Computed values

BN* + * → B* + N* on Si-terminated TaSi$_{2}$(10$\bar{1}$2), with * a surface site; harmonic transition-state theory on optB88-vdW//rev-vdW-DF2 (remark: the same calculation in rev-vdW-DF2 missed its lab check on barriers; the surface itself rearranges); log₁₀(k_−1/s⁻¹), reverse step, per site with θ = 1 for each reacting adsorbate, T = 300 °C 3.6
reaction SiC* → C* + Si* on Co/Si-terminated CoSi(100); harmonic transition-state theory on RPBE//rev-vdW-DF2 (remark: the surface itself rearranges); log₁₀(k_−1/s⁻¹), reverse step, per site with θ = 1 for each reacting adsorbate, T = 300 °C 10.9